Simulation summary

When the V<sub>Ag</sub><sup>0</sup> defect in Mg<sub>5</sub>AgZn<sub>2</sub> intermetallic (space group Fmmm) (32-atom supercell, referenced to the pure elements) is calculated with MACE-MPA-0 (machine-learned potential), the defect formation energy is 1.05 eV.
We ran r2SCAN on the V<sub>Pd</sub><sup>0</sup> defect in BaSrPdAl intermetallic (space group R3m) (28-atom supercell, referenced to the pure elements) and found that its defect formation energy is 2.22 eV.
When a neutral Sr vacancy (site 2 of 2) in NaSr2InBr6 (space group R3) (30-atom cell, from the pure elements) is calculated with PBEsol (remark: doubtful: a reported test of magnetic order or of stability may not show what is said of it), the defect formation energy is 5.17 eV.
When the V<sub>In</sub><sup>0</sup> defect (10-fold site) in Au<sub>3</sub>In<sub>4</sub> intermetallic (space group C2/m) (28-atom supercell, Au-rich conditions) is calculated with r²SCAN+SOC (remark: doubtful: it includes the strain energy of another functional's geometry), the defect formation energy is 0.54 eV.
We ran r²SCAN+rVV10 on the V<sub>W</sub><sup>0</sup> defect in tantalum tungsten molybdenum selenide TaW<sub>2</sub>MoSe<sub>8</sub> (space group P-6m2) (36-atom supercell, referenced to the pure elements) and found that its defect formation energy is 5.13 eV.
When the Zr<sub>Hf</sub><sup>0</sup> defect in ScHfZr<sub>2</sub> intermetallic (space group P4/mmm) (32-atom supercell, referenced to the pure elements) is calculated with MACE-MPA-0 (machine-learned potential), the defect formation energy is -0.06 eV.
We ran r2SCAN on the B<sub>Ga</sub><sup>0</sup> defect (site 1 of 3) in Ga<sub>3</sub>Al<sub>2</sub>BAs<sub>6</sub> (space group P3m1) (48-atom supercell, referenced to the pure elements) and found that its defect formation energy is 1.61 eV.
We ran PET-OMat-S (machine-learned potential) on the C<sub>i</sub><sup>0</sup> defect in Ag<sub>9</sub>In<sub>2</sub>Bi intermetallic (space group P4/mmm) (24-atom supercell, referenced to the pure elements) and found that its defect formation energy is 3.73 eV.
We ran r2SCAN on the Cu<sub>Zr</sub><sup>0</sup> defect (site 2 of 2) in ZrCuGa intermetallic (space group Imm2) (24-atom supercell, referenced to the pure elements) and found that its defect formation energy is 2.32 eV.
When the In<sub>P</sub><sup>0</sup> defect (site 4 of 6) in In<sub>7</sub>GaP<sub>6</sub>As<sub>2</sub> (space group Pm) (32-atom supercell, referenced to the pure elements) is calculated with HSE06 (remark: doubtful: it includes the strain energy of another functional's geometry), the defect formation energy is 2.66 eV.
We ran PBEsol on the H<sub>i</sub><sup>0</sup> defect in Ba<sub>5</sub>Sr<sub>4</sub> intermetallic (space group I4/mmm) (27-atom supercell, Ba-rich conditions) and found that its defect formation energy is -0.70 eV.
We ran LDA on the Re<sub>W</sub><sup>0</sup> defect in tungsten molybdenum rhenium sulfide W<sub>2</sub>MoReS<sub>8</sub> (space group Imm2) (24-atom supercell, referenced to the pure elements) (remark: doubtful: it includes the strain energy of another functional's geometry) and found that its defect formation energy is 1.70 eV.
We ran r2SCAN on a neutral Ag-on-Pd antisite (site 5 of 5) in Pd12Ag3Cu (space group P4/mmm) (32-atom cell, from the pure elements) and found that its defect formation energy is -0.10 eV.
When the V<sub>Co</sub><sup>0</sup> defect (6-fold site) in cobalt nickel sulfide Co<sub>5</sub>NiS<sub>8</sub> (space group I-4m2) (28-atom supercell, referenced to the pure elements) is calculated with PBEsol, the defect formation energy is 2.56 eV.
When a neutral Pt vacancy in Pt2GeSn (space group Pmmn) (32-atom cell, from the pure elements) is calculated with r²SCAN+SOC (remark: doubtful: it includes the strain energy of another functional's geometry), the defect formation energy is 1.16 eV.
When a neutral Zn-on-Y antisite (8-fold site) in Y4FeZn3 (space group P4/mmm) (32-atom cell, from the pure elements) is calculated with PBEsol, the defect formation energy is 0.68 eV.